[DFT (r2SCAN)] LaPaN2Te (I4mm): nearest neighbours (Pa–N) = 2.21 Å, nearest neighbours (La–N) = 2.44 Å, nearest neighbours (Pa–Te) = 3.54 Å
[r2SCAN+rVV10] Ga1 I6 K2 Tl3 (C2/m): nearest neighbours (Ga–I) = 3.30 Å, nearest neighbours (K–I) = 3.44 Å, nearest neighbours (Tl–I) = 3.46 Å
[r2SCAN+rVV10] C5H9BCl3CuNO3 (Cc): nearest neighbours (H–Cl) = 2.11 Å, nearest neighbours (Cu–Cl) = 2.27 Å
[r2SCAN+rVV10] C8H24Ge2InP (P-1): nearest neighbours (C–H) = 1.09 Å, nearest neighbours (Ge–C) = 1.95 Å, nearest neighbours (In–C) = 2.18 Å, nearest neighbours (Ge–P) = 2.31 Å
[DFT (r2SCAN)] Ba4 Ca1 O12 Sb3 (Im-3m): nearest neighbours (Sb–O) = 1.95 Å, nearest neighbours (Ca–O) = 2.25 Å, nearest neighbours (Ba–O) = 2.97 Å
[r2SCAN+U] Cu1 F6 Zn2 (P4_2/mnm): nearest neighbours (Cu–F) = 1.92 Å, nearest neighbours (Zn–F) = 1.96 Å
[DFT (r2SCAN)] Cu1 Mg1 Zn3 (Cmcm): nearest neighbours (Cu–Cu) = 2.45 Å, nearest neighbours (Cu–Zn) = 2.49 Å, nearest neighbours (Zn–Zn) = 2.49 Å, nearest neighbours (Mg–Zn) = 2.83 Å
[DFT (r2SCAN)] Au3 La2 Sn6 (Cmcm): nearest neighbours (Au–Sn) = 2.71 Å, nearest neighbours (La–Au) = 3.34 Å, nearest neighbours (La–Sn) = 3.35 Å
[r2SCAN+U] Ba3 Mn1 O9 Sb2 (P-3m1): nearest neighbours (Sb–O) = 1.95 Å, nearest neighbours (Mn–O) = 2.16 Å, nearest neighbours (Ba–O) = 2.88 Å
[DFT (r2SCAN)] Al1 Ir1 Ni1 Ti1 (F-43m): nearest neighbours (Ni–Al) = 2.60 Å, nearest neighbours (Ti–Ir) = 2.60 Å, nearest neighbours (Ti–Ni) = 2.60 Å
[DFT (r2SCAN)] NaPmS2 (R-3m): nearest neighbours (Pm–S) = 2.83 Å, nearest neighbours (Na–S) = 2.95 Å
[r2SCAN+U] F8 K3 W1 (Cmc2_1): nearest neighbours (W–F) = 1.95 Å, nearest neighbours (K–F) = 2.63 Å
[DFT (r2SCAN)] In2 Ru1 Y8 (C2/m): nearest neighbours (Y–Ru) = 2.72 Å, nearest neighbours (Y–In) = 3.14 Å
[DFT (r2SCAN)] Ba1 F12 Hg3 Na4 (Im-3): nearest neighbours (Hg–F) = 2.21 Å, nearest neighbours (Na–F) = 2.22 Å, nearest neighbours (Ba–F) = 2.87 Å
[DFT (r2SCAN)] Ag1 Ba6 In3 (P2_1/m): nearest neighbours (In–In) = 3.38 Å, nearest neighbours (Ba–Ag) = 3.40 Å, nearest neighbours (Ba–In) = 3.46 Å
[r2SCAN+rVV10] Bi1 Rh1 Sr1 (P2_1/m): nearest neighbours (Rh–Bi) = 2.69 Å, nearest neighbours (Sr–Rh) = 2.98 Å
[DFT (r2SCAN)] V2Pd8Al (C2/m): nearest neighbours (Pd–Al) = 2.65 Å, nearest neighbours (V–Pd) = 2.66 Å
[DFT (r2SCAN)] B2 Co5 Ge1 Sc2 (P4/mbm): nearest neighbours (Co–B) = 2.06 Å, nearest neighbours (Co–Ge) = 2.48 Å, nearest neighbours (Sc–B) = 2.50 Å
[r2SCAN+rVV10] Bi1 S5 Sn4 (I4): nearest neighbours (Sn–S) = 2.71 Å, nearest neighbours (Bi–S) = 2.84 Å
[DFT (r2SCAN)] Mo1 Ti5 (P4/mmm): nearest neighbours (Ti–Mo) = 2.69 Å, nearest neighbours (Ti–Ti) = 2.86 Å
[DFT (r2SCAN)] Bi2 Dy4 S9 (Pnma): nearest neighbours (Bi–S) = 2.63 Å, nearest neighbours (Dy–S) = 2.70 Å
[DFT (r2SCAN)] Al6 Fe5 Ir1 (Cmmm): nearest neighbours (Fe–Al) = 2.54 Å, nearest neighbours (Ir–Al) = 2.56 Å
[DFT (r2SCAN)] K4 N8 Ti1 U3 (C2): nearest neighbours (Ti–N) = 1.96 Å, nearest neighbours (U–N) = 2.15 Å, nearest neighbours (K–N) = 2.81 Å
[r2SCAN+rVV10] Eu1 In1 S4 Yb1 (Pnma): nearest neighbours (In–S) = 2.42 Å, nearest neighbours (Yb–S) = 2.74 Å, nearest neighbours (Eu–S) = 2.84 Å
[DFT (r2SCAN)] Sc3MoB7 (Cmcm): nearest neighbours (B–B) = 1.72 Å, nearest neighbours (Mo–B) = 2.27 Å, nearest neighbours (Sc–B) = 2.49 Å
[r2SCAN+U] O8 Sr6 U1 (Fm-3m): nearest neighbours (U–O) = 2.26 Å, nearest neighbours (Sr–O) = 2.57 Å
[DFT (r2SCAN)] Au6 Ca1 Zn6 (P6/mmm): nearest neighbours (Zn–Zn) = 2.66 Å, nearest neighbours (Au–Zn) = 2.69 Å, nearest neighbours (Ca–Au) = 3.01 Å
[r2SCAN+rVV10] Au1 Cl6 Cs2 Cu1 (I4/mmm): nearest neighbours (Cu–Cl) = 2.17 Å, nearest neighbours (Au–Cl) = 2.36 Å, nearest neighbours (Cs–Cl) = 3.59 Å
[DFT (r2SCAN)] Mg1 Pt1 Sc1 Zn1 (F-43m): nearest neighbours (Mg–Pt) = 2.80 Å, nearest neighbours (Sc–Pt) = 2.80 Å, nearest neighbours (Sc–Zn) = 2.80 Å
[DFT (r2SCAN)] Ag2 Y1 Zn10 (Fmmm): nearest neighbours (Zn–Zn) = 2.56 Å, nearest neighbours (Ag–Zn) = 2.64 Å, nearest neighbours (Y–Zn) = 3.14 Å
[r2SCAN+rVV10] C4H7BrINS2 (Cc): nearest neighbours (C–H) = 1.09 Å, nearest neighbours (C–N) = 1.32 Å, nearest neighbours (C–S) = 1.70 Å, nearest neighbours (S–I) = 2.59 Å, nearest neighbours (I–Br) = 2.77 Å
[DFT (r2SCAN)] Sc3Ru4In (R-3m): nearest neighbours (Sc–Ru) = 2.74 Å, nearest neighbours (Ru–In) = 2.76 Å